Computed values

compound	case	theory	remark	result
HBr-dosed clean amorphous InGaZnO₄, 3.4 HBr/nm²	recoil ejection of Br from the surface, kick along the outward normal to the Br atom, which has 1 Br-In bond to the surface and is outermost, 1.16 nm² cell at 0 K	r2SCAN molecular dynamics	not checked against measurements; a learned potential made the glass	estimated asymptotic outward kinetic energy of Br for an initial recoil energy of 5.586 eV 1.31 eV
initially clean Cu(110) with 1.4 Br atoms added per nm²	recoil ejection of Br from the surface, kick along the outward normal to the Br atom, which has 2 Br-Cu bonds to the surface and is outermost, 0.72 nm² cell at 0 K	r2SCAN molecular dynamics	not checked against measurements	estimated asymptotic outward kinetic energy of Br for an initial recoil energy of 3.864 eV 0.15 eV; estimated asymptotic outward kinetic energy of Br for an initial recoil energy of 5.115 eV 1.48 eV